SiO2 on 4H-SiC(11-20), O atom (bonded to 3 Si at 1.81 to 1.85 Å; 4.5 Å from the defect's centre; 0.5 Å into the amorphous SiO2 from the interface) at an O vacancy (charge +1; spin moment 1 μB; 0.6 Å into the amorphous SiO2 from the interface) in a stack by PBEsol ΔSCF on HSE06 geometries (remark: atoms' shifts narrowly missed their lab check; one small model of the interface; the mean of any spin-split line) → O 1s core-level shift with respect to the mean binding energy in the interior of a-SiO2 without the defect 1.46 eV
non-crystalline In–Ga–Zn oxide with [In]:[Ga]:[Zn] = 3:1:1, O atom (of a hydroxyl; neighbours Zn at 2.12 Å (which has 4 O), In at 2.22 Å (6 O), In at 2.23 Å (5 O); H at 0.975 Å; 0.97 Å from the defect) at interstitial H (charge +1; as a hydroxyl; nearest metals In at 2.5 Å, Zn at 2.6 Å, In at 2.8 Å, In at 2.8 Å and Zn at 2.8 Å) by LAK ΔSCF on r²SCAN geometries (remark: a learned potential made the glass; includes a lasting rearrangement of the glass; without the cell's charged background, about 0.2 eV higher per unit of positive charge) → O 1s XPS binding energy shift vs. the mean over O atoms in the defect-free film 1.80 eV
bare Si(100), with buckled dimers (p(2×2)), O atom (bonded to H and C) of intact adsorbed CF3COOH, coverage 0.85 per nm² by PBEsol ΔSCF on r²SCAN+rVV10 geometries (remark: not checked against measurements; at best metastable, as a reacted form is lower) → change in oxygen 1s binding energy from that of oxygen bonded to hydrogen and carbon in CF3COOH vapor -3.32 eV
InGaZnO4 in the amorphous phase, O atom (neighbours Ga at 2.04 Å (which has 5 O), In at 2.08 Å (5 O), In at 2.09 Å (5 O), Zn at 2.26 Å (5 O); 2.48 Å from the defect) at interstitial H (charge -1; as H on metal; nearest metals Zn at 1.6 Å, Ga at 1.8 Å, Ga at 2.7 Å, In at 3.1 Å and Ga at 3.3 Å) by r²SCAN ΔSCF (remark: not checked against measurements; a learned potential made the glass; usually not the lowest form at this charge; without the cell's charged background, about 0.2 eV higher per unit of positive charge) → O 1s XPS binding energy shift vs. the mean over O atoms in the defect-free film -0.38 eV
amorphous layers of HfO2 and SiO2 between TiN(001) contacts with 1.7 × 10¹⁴ cm⁻² of additional oxygen, O atom (bonded to 2 Hf at 1.97 Å with an angle of 157°; 3.2 Å from the defect's centre; 4.5 Å into the amorphous HfO2 from the electrode's outer plane) at Al on Hf's site (2.4 Å into the amorphous HfO2 from the electrode's outer plane) in a stack by LAK ΔSCF on r²SCAN geometries (remark: atoms' shifts narrowly missed their lab check; one small model of the interface; includes a wider rearrangement of the stack) → O 1s binding energy shift with respect to the same atom without the defect -0.54 eV
non-crystalline In–Ga–Zn oxide with [In]:[Ga]:[Zn] = 1:1:4, O atom (neighbours Zn at 1.90 Å (which has 4 O), Zn at 1.97 Å (4 O), Zn at 1.98 Å (3 O), Zn at 1.99 Å (5 O); 3.06 Å from the defect) at an O vacancy holding one H (charge +1; as H on metal; the missing O was bonded to 4 Zn; nearest metals Zn at 2.0 Å, Zn at 2.0 Å, Zn at 2.0 Å, Zn at 3.0 Å and Zn at 3.4 Å) by r²SCAN ΔSCF (remark: not checked against measurements; a learned potential made the glass; without the cell's charged background, about 0.2 eV higher per unit of positive charge) → O 1s XPS binding energy shift vs. the mean over O atoms in the defect-free film 0.49 eV
non-crystalline In–Ga–Zn oxide with [In]:[Ga]:[Zn] = 5:1:6, O atom (neighbours Zn at 1.94 Å (which has 4 O), Zn at 2.10 Å (5 O), In at 2.13 Å (4 O), In at 2.18 Å (5 O); 2.85 Å from the defect) at interstitial H (charge -1; as H on metal; nearest metals In at 1.9 Å, Zn at 1.9 Å, Zn at 3.0 Å, In at 3.1 Å and In at 3.3 Å) by r²SCAN ΔSCF (remark: not checked against measurements; a learned potential made the glass; usually not the lowest form at this charge; without the cell's charged background, about 0.2 eV higher per unit of positive charge) → O 1s XPS binding energy shift vs. the mean over O atoms in the defect-free film -0.36 eV
cubic diindium trioxide, complex formed by an oxygen interstitial and an oxygen interstitial, charge -2, atom: O with 4 In at 2.13 to 2.16 Å and 6 O at 2.55 to 2.64 Å, part of the defect by r²SCAN ΔSCF (remark: such values missed their lab check) → O 1s core-level shift relative to the perfect crystal -1.98 eV, O 1s initial-state CLS vs. defect-free bulk -2.08 eV, final-state relaxation contribution to the O 1s BE shift from the perfect-lattice value 0.10 eV
orthorhombic HfO2(100) on amorphous Al2O3, O atom (bonded to 2 Al at 1.73 to 1.83 Å and 1 Hf at 2.15 Å; 0.6 Å into the amorphous Al2O3 from the interface) in a stack by r²SCAN ΔSCF on HSE06 geometries (remark: atoms' shifts narrowly missed their lab check; one small model of the interface; the band offset between the layers probably has the wrong sign) → O 1s binding energy shift with respect to the average peak position within the orthorhombic HfO2 0.11 eV
In-Zn-O in the amorphous phase (In:Zn at. ratio 5:1), O atom (neighbours In at 2.10 Å (which has 5 O), In at 2.13 Å (5 O), In at 2.14 Å (5 O), Zn at 2.41 Å (5 O); 2.88 Å from the defect) at an O vacancy holding one H (charge +1; as H on metal; the missing O was bonded to 4 In; nearest metals In at 2.0 Å, In at 2.2 Å, In at 2.8 Å, In at 3.0 Å and In at 3.6 Å) by HSE06 ΔSCF on r²SCAN geometries (remark: not checked against measurements; a learned potential made the glass; without the cell's charged background, about 0.2 eV higher per unit of positive charge) → O 1s XPS binding energy shift vs. the mean over O atoms in the defect-free film 0.15 eV
amorphous HfO2 bearing 6.7 OH groups per square nanometer, O atom (in ClMoO2; bonded to Mo, and to Hf of the surface) of the adsorbed product of the step O-H* + MoO2Cl2 → O-MoO2Cl* + HCl, coverage 0.84 per nm² by PBEsol ΔSCF on r²SCAN+rVV10 geometries (remark: not checked against measurements; one small patch, and a learned potential made the glass; the product may have lower forms) → E_B(O 1s) − E_B(O 1s, O bonded to Mo in MoO2Cl2 gas) -3.36 eV
amorphous SiO2 on an amorphous InGaZnO4 substrate (structural model 2), O atom (bonded to 2 Zn at 1.87 to 1.89 Å and 1 In at 2.07 Å; 1.2 Å into the amorphous InGaZnO4 from the interface) in a stack by HSE06 ΔSCF (remark: atoms' shifts narrowly missed their lab check; one small model of the interface) → O 1s binding energy shift relative to the average inside the amorphous InGaZnO4 -0.52 eV
adsorbate-free Cu(111), O atom (bonded to Ru) of intact adsorbed RuO4, coverage 1.14 per nm² by PBEsol ΔSCF on r²SCAN+rVV10 geometries (remark: not checked against measurements; a charge-transfer final state, so the main line may lie higher) → ΔBE(O 1s) vs. O bonded to Ru in RuO4(g) (adsorbate-free surface work function Φ added) -4.67 eV
adsorbate-free Pt(111), O atom (in CO; bonded to C) of the adsorbed product of the step Mo(CO)6 → Mo(CO)5* + CO*, coverage 0.94 per nm² by RPBE ΔSCF on r²SCAN+rVV10 geometries (remark: not checked against measurements; the program warned about the relaxation's electronic state; the product may have lower forms) → core-level shift (CLS) of O 1s, after addition of the surface's pre-adsorption work function, with respect to O bound to C in the free hexacarbonylmolybdenum(0) molecule -3.68 eV
a-ZrO2/a-Al2O3 stack, O atom (bonded to 2 Al at 1.75 to 1.81 Å and 1 Zr at 2.11 Å; 2.2 Å from the defect's centre; 1.2 Å into the amorphous Al2O3 from the interface) at interstitial H (charge -1; 0.1 Å into the amorphous Al2O3 from the interface) in a stack by r²SCAN ΔSCF on HSE06 geometries (remark: atoms' shifts narrowly missed their lab check; one small model of the interface; includes this model's interface dipole) → O 1s core-level shift with respect to the mean binding energy in the interior of a-ZrO2 without the defect 0.18 eV
(0001) surface of ruthenium with every fcc hollow occupied by one hydrogen atom, O atom (bonded to O, and to 2 Ru of the surface) of intact adsorbed O2, coverage 0.99 per nm² by r²SCAN ΔSCF on r²SCAN+rVV10 geometries (remark: not checked against measurements; at best metastable, as a reacted form is lower; a bond of the surface opens) → O 1s BE shift from O with 2 bonded H neighbors in H2O vapor (WF of the adsorbate-free surface added) -3.64 eV, O 1s BE shift due to initial-state effects, relative to O with bonds to 2 H in H2O vapor, with the adsorbate-free surface's WF added 2.70 eV, final-state (FS) term of the O 1s CLS (ref. O bound to 2 H in H2O gas, adsorbate-free surface WF added) -6.34 eV
Si(001)/SiO2/HfO2 structure with lanthanum incorporated in the gate dielectric, O atom (bonded to 2 Si at 1.64 to 1.71 Å and 1 La at 2.67 Å; at the SiO2/HfO2 interface nearest the channel's upper face) in a stack by HSE06 ΔSCF (remark: atoms' shifts narrowly missed their lab check; one small model of the interface) → O 1s BE shift (vs. mean line inside the a-SiO2 on top of the channel) 0.07 eV
non-crystalline In–Ga–Zn oxide with [In]:[Ga]:[Zn] = 4:2:3, O atom (neighbours Ga at 1.84 Å (which has 4 O), Ga at 1.84 Å (4 O), Zn at 1.99 Å (4 O)), defect-free, quenched sample 3 by LAK ΔSCF on r²SCAN geometries (remark: not checked against measurements; a learned potential made the glass) → O 1s XPS binding energy shift vs. the mean over O atoms in the defect-free film 0.65 eV
orthorhombic Hf0.5Zr0.5O2(100) on amorphous SiO2, O atom (bonded to 3 Si at 1.80 to 1.86 Å; 4.7 Å from the defect's centre; 4.7 Å into the amorphous SiO2 from the interface) at an O vacancy (charge +2; 4.6 Å into the amorphous SiO2 from the interface) in a stack by r²SCAN ΔSCF on HSE06 geometries (remark: atoms' shifts narrowly missed their lab check; one small model of the interface; the alloy is an ordered stand-in; atoms move off their sites; includes this model's interface dipole; not converged with the cell's size) → core-level O 1s binding-energy shift (relative to the mean line inside the orthorhombic Hf0.5Zr0.5O2 without the defect) 4.46 eV
In-Zn-O in the amorphous phase (In:Zn at. ratio 2:1), O atom (neighbours Zn at 2.04 Å (which has 5 O), In at 2.08 Å (5 O), In at 2.14 Å (6 O), Zn at 2.22 Å (5 O)), defect-free, quenched sample 1 by LAK ΔSCF on r²SCAN geometries (remark: not checked against measurements; a learned potential made the glass) → O 1s XPS binding energy shift vs. the mean over O atoms in the defect-free film -0.51 eV
TiN(111), with a full layer of O in the places of the next N, and H on one O in three, O atom (bonded to Ru) of intact adsorbed RuO4, coverage 1.08 per nm² by r²SCAN ΔSCF on r²SCAN+rVV10 geometries (remark: not checked against measurements; an idealized termination; partly dissociated, with a bond stretched by over 18%; a bond of the surface opens; a charge-transfer final state, so the main line may lie higher) → ΔBE(O 1s) vs. O bonded to Ru in RuO4(g) (adsorbate-free surface work function Φ added) -5.64 eV, O 1s BE shift due to final-state effects, referenced to O bound to Ru in RuO4 vapor (WF of the adsorbate-free surface added to the BE) -3.39 eV
amorphous In-Ga-Zn oxide (In:Ga:Zn = 1:3:6), O atom (neighbours Ga at 1.83 Å (which has 4 O), Zn at 1.99 Å (4 O), Zn at 2.08 Å (5 O), Ga at 2.21 Å (5 O)), defect-free, quenched sample 2 by LAK ΔSCF on r²SCAN geometries (remark: not checked against measurements; a learned potential made the glass) → O 1s XPS binding energy shift vs. the mean over O atoms in the defect-free film 0.11 eV
hexagonal lanthanum sesquioxide (space group P-3m1), substitutional aluminum on the lanthanum site, charge 0, atom: O with 1 Al at 1.79 Å and 3 La at 2.54 to 2.65 Å, 1.8 Å from the defect by r²SCAN ΔSCF (remark: such values missed their lab check) → O 1s binding energy shift with respect to the corresponding site in the pristine bulk 0.38 eV, ΔE_B(O 1s) relative to the perfect-crystal O site average 0.52 eV, initial-state O 1s binding-energy shift with respect to the corresponding site in the pristine crystal 0.07 eV, ΔE_B(O 1s) due to final-state effects (vs. the same site in the pristine host) 0.31 eV
In-Ga-O in the amorphous phase (In:Ga at. ratio 3:1), O atom (neighbours Ga at 1.81 Å (which has 4 O), Ga at 1.99 Å (5 O), In at 2.10 Å (6 O)), defect-free, quenched sample 2 by r²SCAN ΔSCF (remark: not checked against measurements; a learned potential made the glass) → O 1s XPS binding energy shift vs. the mean over O atoms in the defect-free film 0.19 eV